With optPBE-vdW, we obtain for Hf1 In1 (No. 129) a DOS near E$_F$ (about ±0.2 eV) of 0.693 states/eV per atom and a Fermi-surface average of v$_F$ of 4.191 10⁵ m/s.
Calculations on Pt2 S3 Se3 Zr1 (No. 156) with LDA (VWN) (remark: doubtful: the gap is so narrow that the bands may be crossed or inverted) yield a calculated direct gap E$_g$,dir of 0.751 eV.